Calculated properties

Compound, System, Functional, Remark, pre-reaction adsorption energy (negative = favorable) [eV], Energy change on forming the product from the separated reactants [eV]
SiO2(101) surface in the α-cristobalite phase with a silanol number of 4.9 OH/nm² (single silanols), "etch step (*O)3SiF + H2O(g) → (*O)2SiF(OH) + *OH (H2O breaking the Si-O back bond; biaxially strained by -4%), simulation box with 1.50 nm² in-plane area", rev-vdW-DF2//r²SCAN+rVV10, not checked against measurements, -0.66, -0.31